Q: What does r2SCAN-D4/SMD//B3LYP-D4 with no outer waters give for the aqueous conversion of [La(HO2)2(OH)(H2O)3] (roughly dodecahedral, singlet, ligand bound by 2 O and 2 OH, protonated at coordinated O ×2) to [La(HO2)2(OH)(H2O)5] (capped square antiprismatic, singlet, ligand bound by 1 O and 2 OH, protonated at coordinated O ×2) (balanced by liquid water; ligand, in any protonation state: peroxide) (remark: not checked against measurements)?
A: The ΔG⦵ at 25 °C is 12.9 kJ/mol.

Q: What does HSE06 on r2SCAN geometries give for an extra Sr atom in hydrogenated amorphous silicon, with 10% H (mean over cells' lowest sites) (remark: not checked against measurements; a learned potential made the glass; a charge between them is left out, as it didn't stay on the guest)?
A: The (2+/0) CTL above the VBM is 0.76 eV.